Compound	Case	Theory	Remark	Adsorption energy (negative if bound) [eV]
MoO2Cl adsorbed on Mo(110) with an Si precoverage of 16.9 nm⁻²	slab cell with a surface area of 1.12 nm²	r2SCAN+rVV10//rev-vdW-DF2	the same calculation in rev-vdW-DF2 missed its lab check on clean surfaces	-3.66
EtOH adsorbed on α-cristobalite SiO2(101) with 2.4 OSiMe3 and 2.4 OH per nm²	coverage 0.61 per nm², intact	RPA+rSE@PBEsol//r2SCAN+rVV10	not checked against measurements; one of several forms of this termination	-0.78
Si(100)-(2×1) with one Cl on each dimer atom and adsorbed NH3	intact molecule, surface coverage 0.85 nm^-2	rev-vdW-DF2//r2SCAN+rVV10	not checked against measurements	-0.21
acetylacetone (enol) adsorbed on Ru(0001), with a quarter layer of O in hcp hollows (2×2)	coverage 0.99 per nm², intact	vdW-DF2	not checked against measurements	-0.94